DFT results

crystal & symmetry & system & theory & remark & result \\
\hline
Li2MgS4Sn & I-42m & - & PET-OMAD-S (machine-learned potential) & without LO-TO splitting & highest zone-center phonon 374 cm⁻¹ \\
AlIn3Sb4 & Fmm2 & - & HSE06 & - & volume 33 Å³ per atom \\
PtSnZn2 & Cmc21 & - & MACE-MPA-0 (machine-learned potential) & - & shear modulus (Hill average) 10.20 GPa; Young's modulus (Hill average) 29.37 GPa; Poisson's ratio (Hill average) 0.440; longitudinal speed of sound in a polycrystal 3.070 km/s; transverse speed of sound in a polycrystal 1.008 km/s; elastic Debye temperature 129.4 K \\
corundum-type Mg4O9Ta2 & - & at 12 GPa & AM05 & - & computed smallest direct gap 4.307 eV \\
MnPt3 & P63/mmc & - & OFR2 & - & formation energy -0.3 eV per atom \\
C6H4BrNO3 & P21/c & - & rVV10 & - & computed smallest direct gap 1.423 eV \\
SnTe3 & P4/nmm & - & r²SCAN & - & volume 32 Å³ per atom \\
Co2Hf2InIr2Si & P-4m2 & - & PET-OMat-S (machine-learned potential) & - & shear modulus (Hill average) 39.82 GPa; Young's modulus (Hill average) 110.6 GPa; elastic constant C11 267.8 GPa; elastic constant C12 119.0 GPa; elastic constant C13 129.3 GPa; elastic constant C33 211.2 GPa \\